{"compound": "lone HF molecule on pristine, unsupported monolayer InSe", "method": "rev-vdW-DF2 on r2SCAN+rVV10 geometries", "remark": "r2SCAN+rVV10 missed its lab check on the few such cases measured; bonds of the sheet break open; the molecule splits and forms again on the way; partly strain, at r2SCAN+rVV10's lattice constant", "energy at the translocation transition state relative to the isolated gas species and membrane [eV]": 1.45, "translocation barrier measured from the physisorption minimum [eV]": 1.60}
{"compound": "indium zinc oxide (amorphous, 1 In per 2 Zn)", "system": "Zn atom (bonded to 4 O; 3.81 Å from the defect) at an O vacancy (charge 0; the missing O was bonded to 1 In and 3 Zn; nearest metals Zn at 1.6 Å, In at 1.6 Å, Zn at 2.2 Å, Zn at 2.8 Å and In at 3.3 Å)", "method": "r2SCAN meta-GGA", "remark": "such values missed their lab check; a learned potential made the glass; it may ionize in a larger cell", "electric quadrupole interaction constant C_Q(⁶⁷Zn) [MHz]": -10.8, "EFG asymmetry parameter η": 0.67}